First-principles data

crystal	space group	functional	absorption threshold for vertical transitions at α = 1 μm⁻¹ [eV]	computed E_onset − E_g [eV]	absorption threshold for vertical transitions at α = 10 μm⁻¹ [eV]	α at 589 nm (direct transitions only) [per μm]	theoretical maximum power conversion efficiency of a 0.5 μm thick solar cell from direct absorption [%]
BaSrZr₂O₆	#123	r2SCAN shifted to the HSE06 gap	5.15	0.38	5.68	0.00	0.0
C₁₀H₁₆BrCuN₄S₂	#15	r2SCAN+rVV10 shifted to the HSE06 gap	4.22	0.00	4.23	0.00	0.0
AgMgHg₂F₈	#2	r2SCAN shifted to the HSE06 gap	2.96	0.01	2.97	0.00	2.8
CsSi₃O₆(OH)	#19	r2SCAN shifted to the HSE06 gap	7.24	0.60	8.79	0.00	0.0
Cs2Ru(NO)Cl5·2H2O	P21/c	r2SCAN shifted to the HSE06 gap	3.59	0.12	4.39	0.00	0.6
Na₂Si₂Se₅	#63	r2SCAN+rVV10 shifted to the HSE06 gap	3.74	0.24	4.17	0.00	0.5
RaMg₂H₆	#123	r2SCAN shifted to the HSE06 gap	4.27	1.01	5.53	0.00	0.0
C₂₀H₂₆CdN₄O₁₂S₂	#2	r2SCAN+rVV10 shifted to the HSE06 gap	3.80	0.07	4.95	0.00	0.3
CsTcHCl₆	#8	r2SCAN+rVV10 shifted to the HSE06 gap	3.29	0.28	3.36	0.00	2.2
MgAu₂HF₁₁	#14	r2SCAN+rVV10 shifted to the HSE06 gap	4.14	0.07	4.52	0.00	0.0
Ba₄SrBr₁₀	#87	r2SCAN+rVV10 shifted to the HSE06 gap	6.06	0.38	6.44	0.00	0.0
Sr₆N₃H₂I	#164	r2SCAN shifted to the HSE06 gap	2.88	0.06	3.21	0.00	5.9
USn₂F₈	#12	r2SCAN+rVV10 shifted to the HSE06 gap	3.64	0.12	6.37	0.00	0.5
orthorhombic PbCl₂	-	r2SCAN+rVV10 shifted to the HSE06 gap	4.22	0.25	4.68	0.00	0.0
Bi6ZnO8(SO4)2	C2	r2SCAN shifted to the HSE06 gap	4.38	0.16	5.24	0.00	0.0
Na₂S·5H₂O	#63	r2SCAN+rVV10 shifted to the HSE06 gap	4.84	0.08	5.55	0.00	0.0